First-principles data

RbCrH3 (P63/mmc) / DFT (r2SCAN) / ρ 2.81 g cm⁻³ / cohesive energy 2.40 eV atom⁻¹ / density of states at the Fermi energy 0.083 per eV per atom